[hybrid DFT (HSE06)] Tl2ReCl2Br4 (space group C2/m, #12), (001) facet, 5.9 Å slab (remark: not the ground state): surface energy σ = 0.03 J m-2
[DFT (PBEsol)] SrTl (space group Pm-3m, #221), (110) facet, 17.0 Å slab: surface energy σ = 0.57 J m-2